Calculated properties

BeP2 (space group #88) | DFT-HSE06 | magnetic moment per atom 0.0 μB/atom